First-principles data

At the r²SCAN level, NaPtF6 in P312, #149 shows an atomic volume of 14 Å³/atom.